{"compound": "reaction Rh(EtCp)(CO)2* + O* → Rh(EtCp)(CO)* + CO2* on Rh(111)", "method": "optB88-vdW//rev-vdW-DF2", "remark": "this method puts whole depositions too far uphill", "surface reaction energy ΔE, each adsorbate in its own cell [eV]": 0.36}
{"compound": "elementary step *OH → *H + *O on W(110)", "method": "optB88-vdW//rev-vdW-DF2", "remark": "not checked against measurements", "surface reaction energy ΔE, each adsorbate in its own cell [eV]": -1.27}
{"compound": "dissociation step *CH₃OH → *CH₃ + *OH on the (101̄1) facet of Ru", "method": "optB88-vdW//rev-vdW-DF2", "remark": "not checked against measurements", "surface reaction energy ΔE, each adsorbate in its own cell [eV]": -1.20}
{"compound": "amorphous Al₂O₃ with 7.2 OH/nm²", "system": "reaction WF6 → WF5* + F* at a full inhibitor layer of aniline (bound by aniline + OH* → C6H6N* + H2O; 4.5 per nm²), 1.11 nm² supercell", "method": "r2SCAN+rVV10", "remark": "not checked against measurements; one patch of a glass that a learned potential made; the slab has a lower form", "reaction energy to the adsorbed products, relative to the separated reactants [eV]": 1.81}
{"compound": "SiHF₃(a) → SiF₃(a) + H(a) on the (110) face of CsCl-prototype RuSi terminated by both Ru and Si", "method": "rev-vdW-DF2", "remark": "not checked against measurements; a pose with a barely broken bond is lower", "surface reaction energy ΔE, each adsorbate in its own cell [eV]": -0.96}
{"compound": "the reaction Ir(C2H4)(Cp)* → Ir(Cp)* + C2H4* on Ir(211)", "method": "r2SCAN+rVV10//rev-vdW-DF2", "remark": "this method puts whole depositions too far uphill", "surface reaction energy ΔE, each adsorbate in its own cell [eV]": -0.94}
{"compound": "phosphorus-doped oxide (PSG) with 1 P per 8 Si (Si₃₂P₄O₇₄ cell)", "system": "reaction P-O + HF → P-F + H-O of one molecule with one P-O bond, for one 1.58 Å P–O bond chosen for a low-energy transition state, attacked P bonded to 4 O, leaving O bonded to 1 P and 1 Si with a bond angle of 137°", "method": "r2SCAN+rVV10", "remark": "this method missed its lab check on reaction energies; the glass is a bond-switching model", "ΔE_rxn (vs. free molecule + empty glass, negative = favourable) [eV]": -0.70}
{"compound": "SiN(CH₃)₂* + H* → HN(CH₃)₂* + Si* step on the Ni/Si-terminated (111) facet of NiSi", "method": "RPBE//rev-vdW-DF2", "remark": "not checked against measurements", "surface reaction energy ΔE, each adsorbate in its own cell [eV]": -0.13}